DFT results

When intermetallic MgSc2Cd [P4/mmm] is calculated with r2SCAN meta-GGA, the product of resistivity and electron mean free path in the ab plane is 15.57 10⁻¹⁶ Ω m² and the ρλ product along [001] is 8.698 10⁻¹⁶ Ω m². We ran DFT (PBEsol) on LaAuInGe2 [I-4m2] and found that its product of resistivity and electron mean free path in the ab plane is 22.20 10⁻¹⁶ Ω m², its ρλ product along [001] is 13.13 10⁻¹⁶ Ω m² and its Poisson's ratio (Hill) is 0.405. When Al [Fm-3m] (-3.6% uniaxial strain along [111]) is calculated with r2SCAN meta-GGA, the product of resistivity and electron mean free path in the ab plane is 5.173 10⁻¹⁶ Ω m² and the ρλ product along [001] is 5.827 10⁻¹⁶ Ω m². We ran r2SCAN meta-GGA on intermetallic IrPt2Zn [P4/mmm] and found that its product of resistivity and electron mean free path in the ab plane is 7.464 10⁻¹⁶ Ω m² and its ρλ product along [001] is 7.057 10⁻¹⁶ Ω m². When the niobium molybdenum silicide NbMoSi4 [P4/mmm] is calculated with DFT (PBEsol), the product of resistivity and electron mean free path in the ab plane is 17.03 10⁻¹⁶ Ω m², the ρλ product along [001] is 51.64 10⁻¹⁶ Ω m², the Poisson's ratio (Hill) is 0.184, the v_L (polycrystal) is 8.295 km s⁻¹, the transverse wave speed c_T in a polycrystalline solid is 5.161 km s⁻¹ and the Debye temperature (elastic) is 705.3 K. We ran DFT (PBEsol) on PtIn [P63/mmc] and found that its product of resistivity and electron mean free path in the ab plane is 10.43 10⁻¹⁶ Ω m² and its ρλ product along [001] is 19.88 10⁻¹⁶ Ω m². We ran r2SCAN meta-GGA on V3Zn [P4/mmm] and found that its product of resistivity and electron mean free path in the ab plane is 7.683 10⁻¹⁶ Ω m² and its ρλ product along [001] is 13.23 10⁻¹⁶ Ω m². When NiCu [P-6m2] is calculated with vdW-DF2, the product of resistivity and electron mean free path in the ab plane is 6.168 10⁻¹⁶ Ω m² and the ρλ product along [001] is 11.45 10⁻¹⁶ Ω m². We ran DFT (PBEsol) on SrYGa [P4/nmm] and found that its product of resistivity and electron mean free path in the ab plane is 30.26 10⁻¹⁶ Ω m², its ρλ product along [001] is 71.67 10⁻¹⁶ Ω m², its Poisson's ratio (Hill) is 0.283, its v_L (polycrystal) is 3.587 km s⁻¹, its transverse wave speed c_T in a polycrystalline solid is 1.975 km s⁻¹ and its Debye temperature (elastic) is 208.8 K. When BaPdGaSi2 [I4mm] is calculated with DFT (PBEsol), the product of resistivity and electron mean free path in the ab plane is 20.26 10⁻¹⁶ Ω m², the ρλ product along [001] is 18.52 10⁻¹⁶ Ω m², the Poisson's ratio (Hill) is 0.268, the v_L (polycrystal) is 4.786 km s⁻¹, the transverse wave speed c_T in a polycrystalline solid is 2.694 km s⁻¹ and the Debye temperature (elastic) is 328.6 K. We ran r2SCAN meta-GGA on intermetallic Ti2VPt [P4/mmm] (using the Hf2VPt cell parameters) and found that its product of resistivity and electron mean free path in the ab plane is 7.204 10⁻¹⁶ Ω m² and its ρλ product along [001] is 15.43 10⁻¹⁶ Ω m². When Li [Im-3m] (+2.4% uniaxial strain along [001]) is calculated with DFT (PBEsol), the product of resistivity and electron mean free path in the ab plane is 9.390 10⁻¹⁶ Ω m², the ρλ product along [001] is 9.424 10⁻¹⁶ Ω m², the elastic strain energy is -0.124 meV atom⁻¹ and the applied uniaxial stress (σ > 0 for tension) is -0.025 GPa. We ran DFT (PBEsol) on intermetallic AlLaPt [P4/nmm] and found that its product of resistivity and electron mean free path in the ab plane is 11.71 10⁻¹⁶ Ω m², its ρλ product along [001] is 21.04 10⁻¹⁶ Ω m², its Poisson's ratio (Hill) is 0.414, its v_L (polycrystal) is 3.337 km s⁻¹, its transverse wave speed c_T in a polycrystalline solid is 1.276 km s⁻¹ and its Debye temperature (elastic) is 154.9 K. We ran vdW-DF2 on intermetallic TaAl [P63/mmc] and found that its product of resistivity and electron mean free path in the ab plane is 9.313 10⁻¹⁶ Ω m² and its ρλ product along [001] is 23.89 10⁻¹⁶ Ω m². We ran DFT (PBEsol) on intermetallic TaGaAl2 [I4/mmm] and found that its product of resistivity and electron mean free path in the ab plane is 47.37 10⁻¹⁶ Ω m², its ρλ product along [001] is 55.45 10⁻¹⁶ Ω m², its Poisson's ratio (Hill) is 0.203, its v_L (polycrystal) is 5.895 km s⁻¹, its transverse wave speed c_T in a polycrystalline solid is 3.598 km s⁻¹ and its Debye temperature (elastic) is 474.1 K. When SrRhGe3 [I4mm] is calculated with DFT (PBEsol), the product of resistivity and electron mean free path in the ab plane is 21.39 10⁻¹⁶ Ω m², the ρλ product along [001] is 14.21 10⁻¹⁶ Ω m², the Poisson's ratio (Hill) is 0.304, the v_L (polycrystal) is 4.595 km s⁻¹, the transverse wave speed c_T in a polycrystalline solid is 2.439 km s⁻¹ and the Debye temperature (elastic) is 300.3 K.